Bi substituting for Zr (BiZr) in orthorhombic O2 Zr1 [Pca21] was studied in r2SCAN with HSE06 band edges (remark: spin-orbit coupling matters here, and is left out; the host's gap may be too narrow; this method missed its lab check), where its (+/−) transition level above the valence band equals 1.96 eV and its (+/−) transition level below the conduction band equals 3.54 eV. Within G0W0 from r2SCAN + r2SCAN relaxation energies, B substituting for O (BO) in rutile GeO2 [P42/mnm] (remark: an unsure finite-size correction; a charge may not be stable; the host's gap may be too narrow; the carriers probably lie mostly on the host's atoms; not converged with the cell's size; not checked against measurements) is found to have a (5+/4+) transition level above the valence band of 2.20 eV and a (4+/3+) transition level above the valence band of 1.91 eV. O on N's site in BN [F-43m] (net spin 0 μB at charge +1 and 1 μB at charge 0) was studied in DFT (r2SCAN) (remark: one charge is never the lowest (negative U); this method missed its lab check), where its (+/0) donor level above the valence band equals 4.77 eV and its (+/0) donor level below the conduction band equals 0.22 eV. When BN (h-BN, P63/mmc) is measured, the defect level below the conduction band is 0.6 eV (for O, donor, O on N site). When BN (hexagonal, P63/mmc) is measured, the defect level below the conduction band is 0.56 eV (for O, donor, O on N site, temperature-dependent resistivity). Within HSE06 on r2SCAN geometries, a single interstitial Ru atom in a-GeSe2 (mean over the most stable site of each cell) (remark: not checked against measurements; a learned potential made the glass; the guest binds to a flaw of the glass in some cells; an electronic state is unsure) is found to have a (2+/+) double donor level above the valence band of 0.03 eV, a (+/0) donor level above the valence band of 0.51 eV and a (0/−) acceptor level above the valence band of 1.36 eV. Within hybrid DFT (HSE06), P on O's site in HfO2 [Pca21] (on the 4a site with 3 Hf + 1 O neighbours at a mean 2.21 Å) (remark: an unsure finite-size correction; the host's gap may be too narrow; not checked against measurements) is found to have a (7+/3+) transition level above the valence band of 2.57 eV and a (7+/3+) transition level below the conduction band of 3.50 eV. The O–F complex (ON–FO) in sinoite (Si2N2O) (lowest-energy structure taken separately for each charge) was studied in hybrid DFT (HSE06) (remark: not checked against measurements), where its (0/2−) transition level above the valence band equals 5.33 eV, its pressure coefficient of ε(0/-2) − EV equals 25 meV/GPa and its ∂(E_CBM − ε(0/-2))/∂P equals 33 meV/GPa. Within HISS, Ru substituting for Al (RuAl) in wurtzite AlN [P63mc] (spin-polarized, total moment 0 μB at charge state +1 and 1 μB at charge state 0) (remark: this method missed its lab check) is found to have a (+/0) donor level above the valence band of 3.05 eV and a (+/0) donor level below the conduction band of 3.56 eV. Nb on Te's site in alpha-TeO2 [P41212] was studied in hybrid DFT (HSE06) (remark: less sure for a partly filled d or f shell; the host's gap may be too narrow; this method missed its lab check), where its (+/−) transition level above the valence band equals 2.60 eV and its (+/−) transition level below the conduction band equals 1.61 eV. Rh substituting for Si (RhSi) in 4H-SiC (at a hexagonal (h) Si lattice site, total spin moment 1 μB in the 0 charge state and 2 μB in the -1 charge state) was studied in hybrid DFT (HSE06), where its (0/−) acceptor level above the valence band equals 2.14 eV and its (0/−) acceptor level below the conduction band equals 1.00 eV. Interstitial H in monoclinic As2Se3 [P21/c] was studied in hybrid DFT (HSE06) (remark: a lower state may be missing), where its (+/−) transition level above the valence band equals 1.14 eV and its (+/−) transition level below the conduction band equals 0.91 eV. Ru substituting for Ga (RuGa) in 3C-GaP (spin-polarized, total moment 2 μB at charge state -1 and 3 μB at charge state -2) was studied in DD-r2SCAN (remark: the spin is unsure), where its (−/2−) double acceptor level above the valence band equals 1.86 eV and its (−/2−) double acceptor level below the conduction band equals 0.50 eV. an extra Mo atom in OSG (SiCOH) with a methyl group on every Si (mean over the most stable site of each cell) was studied in DFT (r2SCAN) (remark: not checked against measurements; the glass is a bond-switching model), where its (2+/+) double donor level above the valence band equals 1.63 eV and its (+/0) donor level above the valence band equals 3.05 eV. Bi substituting for Ti (BiTi) in rutile (TiO2) was studied in G0W0 from r2SCAN + r2SCAN relaxation energies (remark: spin-orbit coupling matters here, and is left out; the host's gap is unsure; not converged with the cell's size; not checked against measurements), where its (+/−) transition level above the valence band equals 1.65 eV. free-standing 2H-MoS2 monolayer with an adsorbed Ge atom was studied in hybrid DFT (HSE06) (remark: such values missed their lab check), where its (2+/+) double donor level above the valence band equals 0.31 eV, its (2+/+) double donor level below the conduction band equals 1.91 eV, its absolute (+2/+1) transition level (vacuum level = 0) equals -6.06 eV, its (+/0) donor level above the valence band equals 1.20 eV, its (+/0) donor level below the conduction band equals 1.02 eV and its absolute (+1/0) transition level (vacuum level = 0) equals -5.17 eV. Within hybrid DFT (HSE06), Ag on Ga's site in InGaZnO4 [P2/m] (with its cations ordered, in its lowest form at each charge) (remark: not checked against measurements) is found to have a (+/0) donor level above the valence band of 0.32 eV, a pressure coefficient of ε(+1/0) − EV of -15 meV/GPa and a ∂(E_CBM − ε(+1/0))/∂P of 38 meV/GPa. Within hybrid DFT (HSE06), N in an interstitial position (N_i) in orthorhombic As1 Ge1 Se1 [Pnna] (remark: a lower state may be missing; this method missed its lab check) is found to have a (+/0) donor level above the valence band of 0.67 eV, a (+/0) donor level below the conduction band of 1.64 eV, a (0/−) acceptor level above the valence band of 1.59 eV and a (0/−) acceptor level below the conduction band of 0.72 eV. Interstitial Na in zinc-blende CdS [F-43m] was studied in r2SCAN with HSE06 band edges + a hydrogenic model with r2SCAN's band mass (remark: a lower state may be missing), where its (+/0) donor level above the valence band equals 2.08 eV and its (+/0) donor level below the conduction band equals 0.03 eV. In the lab, CdS (P63mc) shows a defect level below the conduction band of 31.5 meV (for Na, interstitial donor). Within DD-RSH-CAM, Li on In's site in zinc-blende InP [F-43m] (remark: may be too deep) is found to have a (−/2−) double acceptor level above the valence band of 0.44 eV and a (−/2−) double acceptor level below the conduction band of 1.01 eV. Interstitial N in diamond cubic Si [Fd-3m] (net spin 1 μB at charge 0 and 0 μB at charge -1, in a metastable form at charge 0) was studied in DFT (r2SCAN) (remark: this method missed its lab check), where its (0/−) acceptor level above the valence band equals 0.15 eV and its (0/−) acceptor level below the conduction band equals 0.62 eV. Within hybrid DFT (HSE06), free-standing 2H-WS2 monolayer with an adsorbed W atom (remark: the same atoms are lower as another defect; such values missed their lab check) is found to have a (+/0) donor level above the valence band of 0.85 eV, a (+/0) donor level below the conduction band of 1.51 eV, an absolute (+1/0) transition level (vacuum level = 0) of -5.27 eV, a (0/−) acceptor level above the valence band of 2.10 eV, a (0/−) acceptor level below the conduction band of 0.26 eV and an absolute (0/-1) transition level (vacuum level = 0) of -4.01 eV. Within hybrid DFT (HSE06), Na on Mg's site in MgO [Fm-3m] (remark: the host's gap may be too narrow; not checked against measurements) is found to have a (0/−) acceptor level above the valence band of 0.31 eV and a (0/−) acceptor level below the conduction band of 6.23 eV. Within G0W0 from r2SCAN + r2SCAN relaxation energies, interstitial C in HfZrO4 [P21] (an ordered alloy) (remark: a lower state may be missing; an unsure finite-size correction; the host's gap may be too narrow; not converged with the cell's size; not checked against measurements) is found to have a (4+/2+) transition level above the valence band of 2.55 eV. Pt substituting for W (PtW) in 2H-WSe2 was studied in hybrid DFT (HSE06) (remark: spin-orbit coupling matters here, and is left out; less sure for a partly filled d or f shell; a charge may not be stable), where its (−/2−) double acceptor level above the valence band equals 1.42 eV and its (−/2−) double acceptor level below the conduction band equals 0.09 eV. Within dielectric-dependent range-separated hybrid r2SCAN, C_Te in free-standing monolayer 2H-WTe2 (remark: such values missed their lab check) is found to have a (0/−) acceptor level above the valence band of 1.23 eV, a (0/−) acceptor level below the conduction band of 0.67 eV and an absolute (0/-1) transition level (vacuum level = 0) of -3.97 eV. B substituting for O (BO) in cuprite (Cu2O) was studied in r2SCAN with HSE06 band edges (remark: spin-orbit coupling matters here, and is left out; the carriers probably lie mostly on the host's atoms), where its (+/0) donor level above the valence band equals 1.00 eV, its (+/0) donor level below the conduction band equals 1.03 eV, its (0/−) acceptor level above the valence band equals 1.39 eV and its (0/−) acceptor level below the conduction band equals 0.65 eV. Within HISS, Co substituting for Ga (CoGa) in alpha-GaN (spin-polarized, total moment 4 μB at charge state 0 and 3 μB at charge state -1) (remark: this method missed its lab check) is found to have a (0/−) acceptor level above the valence band of 1.51 eV and a (0/−) acceptor level below the conduction band of 2.55 eV. Na dissolved interstitially in a-SiCN:H with 39% H (mean over the most stable site of each cell) was studied in r2SCAN+rVV10 on r2SCAN geometries (remark: not checked against measurements; the glass is a bond-switching model; charge or spin leaves the guest in some cells), where its (+/0) donor level above the valence band equals 2.80 eV. Within G0W0 from r2SCAN + r2SCAN relaxation energies, substitutional Bi on the Al site in zinc-blende aluminum arsenide [F-43m] (remark: spin-orbit coupling matters here, and is left out; not converged with the cell's size; not checked against measurements) is found to have a (2+/+) double donor level above the valence band of 0.62 eV and a (+/0) donor level above the valence band of 1.22 eV. Within r2SCAN with HSE06 band edges + a polaron self-interaction correction, Mg on Li's site in ferroelectric LiTaO3 [R3c] (remark: the host's gap is unsure; this method missed its lab check) is found to have a (+/0) donor level above the valence band of 5.17 eV and a (+/0) donor level below the conduction band of 0.27 eV. Interstitial Pd in C [Fd-3m] was studied in hybrid DFT (HSE06) (remark: a lower state may be missing; not converged with the cell's size; less sure for a partly filled d or f shell; the host's gap may be too narrow; this method missed its lab check), where its (−/2−) double acceptor level above the valence band equals 4.82 eV and its (−/2−) double acceptor level below the conduction band equals 0.48 eV. As in an interstitial position (As_i) in zinc-blende BP [F-43m] was studied in G0W0 from r2SCAN + r2SCAN relaxation energies (remark: a lower state may be missing; not converged with the cell's size; not checked against measurements), where its (+/0) donor level above the valence band equals 0.65 eV and its (0/−) acceptor level above the valence band equals 1.36 eV. Within dielectric-dependent range-separated hybrid r2SCAN, adsorbed K atom (K_ad) on free-standing monolayer 1T-HfS2 (remark: a shallow level, mostly set by the cell's size; depends on the cell's size; such values missed their lab check) is found to have a (+/0) donor level above the valence band of 2.39 eV, a (+/0) donor level below the conduction band of 0.67 eV and an absolute (+1/0) transition level (vacuum level = 0) of -5.11 eV.